[DFT-LDA] magnesium zinc oxide MgZn2O3 (Cm), biaxially strained by +3.6% in the (100) plane, cell otherwise fixed: average electron effective mass = 0.21 m0
[DFT (PBE)] yavapaiite-type BaO8P2Sn, uniaxially strained by +0.8% along [001]: average electron effective mass = 0.70 m0
[DFT (r2SCAN)] lead tin titanium oxide Pb2SnTiO6 (P4/mmm) (remark: doubtful): average electron effective mass = 0.77 m0
[DFT (PBE)] gallium aluminum oxide GaAlO3 (R3), (0001)-plane biaxial strain: +0.75%: average electron effective mass = 0.31 m0